Calculated properties

| Compound | Symmetry | Method | Computed bandgap [eV] | lab value |
|---|---|---|---|---|
| NaHF2 | Pnnm | HSE | 9.32 | - |
| CoZnSn₂ | P3̄m1 | GGA-PBEsol | 0.00 | - |
| AuInO₂ | R3̄m | vdW-DF-cx | 0.00 | - |
| Li₂PdSe₂ | Cmc2₁ | r2SCAN+rVV10 | 0.55 | - |
| Cu₂P₂SeS | P2₁ | DD-r2SCANH with spin-orbit coupling | 1.19 | - |
| PbCl2 | P-3m1 | r2SCAN+rVV10 | 3.02 | PbCl2 (orthorhombic, Pnma): band gap 4.88 eV (298 K) |
| ilmenite-type NaBiO₃ | - | r²SCAN | 1.72 | band gap 2.6 eV |
| CdCl₂·2H₂O | C2/m | HSE | 5.24 | - |